Simulation summary

* GeSb2SeTe3 (space group Pm): r²SCAN+rVV10 (remark: doubtful) average electron effective mass 0.16 mₑ
* GaTl2YI6 (space group R3), neutral Y antisite on the Tl site (site 1 of 2), supercell size: 30 atoms: vdW-DF-cx total magnetic moment per cell 2 μB, largest atomic spin magnetic moment 0.498 μB
* Hg2CdSTe2(100) (space group Imm2), film 11.2 angstroms in thickness: r²SCAN electron affinity (EA) 4.56 eV
* ordered W0.5Mo0.5O3 (space group Pm), 2D sheet, 2-layer stack: LDA (remark: doubtful) ionization potential (IP) 9.06 eV
* GaNi5Ir2 (space group Fmmm): GGA-PBEsol density of electronic states g(E) within roughly 0.2 eV on either side of the Fermi level 1.387 states/eV per atom, Hill shear modulus 96.86 GPa, Hill Young's modulus EH 257.3 GPa, νH 0.328, longitudinal sound speed in the polycrystalline material 5.350 km s⁻¹, speed of sound (shear waves, polycrystal) 2.707 km s⁻¹
* Au2Zn3Sn2 (space group P63/mmc), neutral O interstitial, 42-atom cell: GGA-PBEsol density of electronic states g(E) within roughly 0.4 eV on either side of the Fermi level 0.305 states/eV per atom
* AuNi2Pt3(110) (space group P4/mmm), film 5.8 angstroms in thickness: GGA-PBEsol density of electronic states g(E) within roughly 0.2 eV on either side of the Fermi level 1.665 states/eV per atom, spin polarisation in the vicinity of the Fermi level -37.37 %, largest atomic spin magnetic moment 0.832 μB
* Ni6SrP2 (space group P4/mmm), neutral P vacancy defect, 36-atom supercell, referenced to the pure elements: GGA-PBEsol ΔEf 2.80 eV